Computed values

monoclinic zirconia in #14, C–Al complex (C<sub>O</sub>–Al<sub>Zr</sub>), charge +2, spin 1/2, on the O site with 3 Zr at a mean 2.09 Å, about C1 symmetry, nucleus: Zr with 6 O at 2.02 to 2.29 Å and 1 C at 2.63 Å, 2.63 Å from the atom with the most spin
functional: PBEsol on HSE06 geometries
remark: the isotropic part lacks core polarization
⁹¹Zr anisotropic hyperfine coupling constant b (A∥ = a + 2b): -8.21 MHz